First-principles data

We ran MACE-MPA-0 (machine-learned potential) on tetragonal FePdCu2 [#119] (remark: without LO-TO splitting) and found that its maximum zone-center phonon frequency (no LO-TO splitting) is 224 cm-1.

We ran PET-OMAD-S (machine-learned potential) on trigonal TaNb6MoC4 [#156] (remark: without LO-TO splitting) and found that its maximum zone-center phonon frequency (no LO-TO splitting) is 654 cm-1.

We ran hybrid DFT (HSE06) on orthorhombic TaCo2B4 [#71] (remark: without LO-TO splitting) and found that its maximum zone-center phonon frequency (no LO-TO splitting) is 837 cm-1.

We ran DFT-PBEsol on tetragonal Co8Cu [#139] (remark: without LO-TO splitting) and found that its maximum zone-center phonon frequency (no LO-TO splitting) is 278 cm-1.

When orthorhombic MoNiB2 [#62] is calculated with SevenNet-l3i5 (machine-learned potential) (remark: doubtful: it relaxed to a cell whose proportions differ from the given one's by over 8%; without LO-TO splitting), the maximum zone-center phonon frequency (no LO-TO splitting) is 841 cm-1.

We ran SevenNet-0 (machine-learned potential) on monoclinic BaLaFeNbO6 [#8] (remark: without LO-TO splitting) and found that its maximum zone-center phonon frequency (no LO-TO splitting) is 713 cm-1.

We ran DFT-PBEsol on tetragonal Ti3VRh4 [#139] (remark: without LO-TO splitting) and found that its maximum zone-center phonon frequency (no LO-TO splitting) is 292 cm-1.

When cubic Rb2PdH6 [#225] is calculated with LDA+SOC (remark: without LO-TO splitting), the maximum zone-center phonon frequency (no LO-TO splitting) is 1973 cm-1.

When a two-dimensional structure of GeSeTe is calculated with DFT (r2SCAN) (remark: without LO-TO splitting), the maximum zone-center phonon frequency (no LO-TO splitting) is 243 cm-1.

When Fe5Ge7 [I4mm] is calculated with MACE-MPA-0 (machine-learned potential) (remark: without LO-TO splitting), the maximum zone-center phonon frequency (no LO-TO splitting) is 276 cm-1.

When Cr2Te3 [R-3] is calculated with DFT-PBEsol (remark: without LO-TO splitting), the maximum zone-center phonon frequency (no LO-TO splitting) is 232 cm-1.

When rhombohedral AgCu2Al4 [#166] is calculated with DFT-PBEsol (remark: without LO-TO splitting), the maximum zone-center phonon frequency (no LO-TO splitting) is 307 cm-1.